{"formula": "HfZr3Ti4Ge4", "sg": "Amm2", "xc": "SG4", "remark": "doubtful: it includes the strain energy of another functional's geometry", "alloy formation enthalpy from the I4/mmm parent compounds HfTiGe and ZrTiGe [meV atom⁻¹]": 0.466}